Computed values

r2SCAN+U predicts that hexagonal Cs2MnWO6 [P-6m2, No. 187] has a volume per atom of 18.3 Å^3/atom.
r²SCAN predicts that orthorhombic Co2NiPt [Imma, No. 74] has a volume per atom of 12.1 Å^3/atom.
r2SCAN+rVV10 predicts that rhombohedral BiSiSe3 [R-3, No. 148] has a volume per atom of 27.4 Å^3/atom.
r2SCAN+D4 gives Si3H7O2(OH) [P1] a ρ of 1.39 g/cm3.
r2SCAN+rVV10 predicts that Ag2HgSiTe4 [Pmn21] has a volume per atom of 30.9 Å^3/atom.
r2SCAN+U gives szmikite (MnSO4·H2O) an E_form of -1.62 eV/atom. In experiments on it, the formation enthalpy is -1375 kJ/mol for MnSO4(H2O)1 (szmikite, 298.15 K).
PBEsol+DMFT at 600 K, paramagnetic predicts that rhombohedral NiPdO2 [R-3m, No. 166] (double counting: following, kelvin: 600) has a theoretical paramagnetic-phase band gap from dynamical mean-field theory of 0.0 eV, a DFT+DMFT mass enhancement factor of 3.1, a γ per formula unit (DMFT) of 30.0 mJ/(mol K²), a largest screened local moment along one axis from paramagnetic DMFT of 1.1 μ_B and a max. local √⟨m_z²⟩ (DMFT) of 1.54 μ_B.
r²SCAN gives triclinic Fe2GeO5 [P-1, No. 2] a ρ of 4.98 g/cm3, an energy relative to the most stable decomposition products of 54 meV per atom and a crystal binding energy relative to isolated atoms of 5.11 eV/atom.
r2SCAN+rVV10 gives YMnI [P-3m1] a magnetic moment per atom of 0.00 μB/atom.
r²SCAN gives CsRbLuYO4 [Pmm2] a volume per atom of 17.3 Å^3/atom.
r2SCAN+rVV10 gives orthorhombic Rb2TcNCl5 [Pnma, No. 62] an E_form of -1.46 eV/atom.
r²SCAN predicts that trigonal Al4O3(BO3)2 [P-3c1, No. 165] has an ε_elec from r2SCAN of 2.80.
r2SCAN+U predicts that monoclinic Cr2OF5 [C2, No. 5] has a ρ of 3.96 g/cm3 and an energy relative to the most stable decomposition products of 55 meV per atom.
GGA-PBE predicts that Pu2Tc3Ru3B4 [P6/mmm] has a magnetic moment per atom of 0.69 μB/atom.
r²SCAN gives tetragonal MnRuRhGe [P4/nmm, No. 129] a magnetic moment per atom of 1.02 μB/atom.
r2SCAN+rVV10 predicts that Pb2OI2 [Ibam] has a volume per atom of 31.7 Å^3/atom.
rev-vdW-DF2 gives trigonal ZrTiBr [P-3m1, No. 164] a magnetic moment per atom of 0.00 μB/atom.
r²SCAN gives NaPBr6 [R3] an E_form of -0.59 eV/atom.
GGA-PBE gives Ni(OH)Cl [R3m] a magnetic moment per atom of 0.00 μB/atom.
PBEsol against the same mixture predicts that orthorhombic Cs2RbCaF5 [Pmm2, No. 25] (compare: mixture) has a PBEsol energy relative to the mixture of competing phases of 18 meV per atom.
HSE06 predicts that rhombohedral LiErS2 [R-3m, No. 166] (remark: 4f levels left out) has a theoretical direct gap E_g^dir of 3.98 eV.
GGA-PBE predicts that rock-salt CoH has a ρ of 7.84 g/cm3, an energy relative to the most stable decomposition products of 34 meV per atom, a crystal binding energy relative to isolated atoms of 3.61 eV/atom and a density of states at the Fermi level of 0.61 per eV per atom.
r²SCAN gives tetragonal NaEuTiO4 [P4/nmm, No. 129] a ρ of 5.38 g/cm3 and a crystal binding energy relative to isolated atoms of 5.75 eV/atom.
r²SCAN gives hexagonal TaW3IrC4 [P63mc, No. 186] a magnetic moment per atom of 0.00 μB/atom.
r²SCAN gives tetragonal Ti5SiAs2 [I4/mcm, No. 140] an E_form of -0.94 eV/atom.
PBE0 predicts that orthorhombic TmBO3 [Ama2, No. 40] (remark: 4f levels left out) has a PBE0 band gap of 7.16 eV.
GGA-PBE predicts that orthorhombic NaCeTi2O6 [Pmc21, No. 26] has a bulk modulus K of 152 GPa.
PBE force theorem predicts that FeVF8 [P21] (transition: Néel) has a Weiss constant θ from force-theorem J_ij of -844 K, a force-theorem magnon bandwidth of 116 meV and a magnon velocity from the magnetic force theorem of 45.4 km s⁻¹.
HSE06 gives cubic NaLiO [P-43m, No. 215] a theoretical band gap E_g of 4.68 eV.
r²SCAN predicts that monoclinic InThNSe2 [P21/m, No. 11] has a ρ of 7.47 g/cm3 and a crystal binding energy relative to isolated atoms of 5.08 eV/atom.
r²SCAN gives trigonal ZnCoSe2 [P3m1, No. 156] a ρ of 5.30 g/cm3, an energy relative to the most stable decomposition products of 18 meV per atom and a crystal binding energy relative to isolated atoms of 3.37 eV/atom.
r²SCAN gives orthorhombic ScNiAs [Pnma, No. 62] an E_form of -1.09 eV/atom.